First-principles data

rev-vdW-DF2//r2SCAN+rVV10 predicts that SiMe3(NHSiMe3) adsorbed on fluorinated wurtzite ZnO(10-10), with 11.9 F per nm² (coverage 0.50 per nm², intact) (remark: not checked against measurements; the surface is metastable, as it has a lower form; a bond of the surface opens) has an adsorption energy (negative if bound) of -1.46 eV. dielectric-dependent r2SCAN hybrid on r2SCAN geometries gives V_Si at an undissociated 60° perfect dislocation in elemental silicon (Si) (Fd-3m, cubic) (Burgers vector 1/2⟨110⟩, line along ⟨110⟩, glide plane (111), core structure: glide set, with a 5/7 ring and its core atoms paired along the line, one defect per 15.4 Å of line) (remark: the same calculation in r2SCAN missed its lab check) a binding energy to the dislocation (positive if they attract, charge 0) of 3.59 eV. RPBE on r2SCAN geometries predicts that Ni migration by the vacancy mechanism in MoSi2 (I4/mmm) (on Si's site, paired with a vacancy of Si) (remark: the same calculation in r2SCAN missed its lab check; may not be converged with the cell's size) has an activation energy of diffusion at a fixed vacancy concentration of 0.75 eV. transition-state theory on rev-vdW-DF2//r2SCAN+rVV10 predicts that the reaction GeH4(g) → GeH3* + H* (dissociative adsorption) at the two atoms of one dimer (bare Si and bare Si) on clean silicon (001) 2×1 surface with one tin atom just beneath the site (2.36 nm² slab cell) (remark: r2SCAN+rVV10 missed its lab check on barriers) has a log10 of the rate of crossing the barrier in s⁻¹ (from the gas at 1 Torr, per free site, 400 °C) of 2.6, a log10 of the rate of crossing the barrier in s⁻¹ (from the gas at 1 Torr, per free site, 600 °C) of 2.7, a log10 of the rate of crossing the barrier in s⁻¹ (from the gas at 1 Torr, per free site, 800 °C) of 2.8, a log10 of the rate of crossing the barrier in s⁻¹ (from the gas at 1 Torr, per free site, 1000 °C) of 2.9, a log10 of the rate constant of crossing the barrier in s⁻¹ (from the adsorbed state, 400 °C) of 9.8 and a log10 of the rate constant of crossing the barrier in s⁻¹ (from the adsorbed state, 600 °C) of 10.4.